DFT results

formula, system, theory, remark, result
oxygen vacancy in amorphous indium–titanium oxide (In:Ti atomic ratio 5:1), "site average, EF at the conduction-band edge, referenced to ½O2", DD-PBE0, "a learned potential made the glass; not checked against measurements; single trapped electrons weren't searched, and may be lower in hybrids", formation energy of the defect in the +2 charge state 3.28 eV
interstitial Si near the interface of SiO2 on Si(001) (model 3), "4.2 Å into the amorphous SiO2 from interface 1, bonded to 4 O at charge +2, bonded to 3 O + 1 Si at charge 0, Fermi level at the VBM of Si, against Si", HSE06, one site in one model; the defect moves or rebonds away from this site; not checked against measurements, "formation energy, charge state +2 3.82 eV; formation energy, charge state +1 3.09 eV; formation energy, charge state 0 3.18 eV"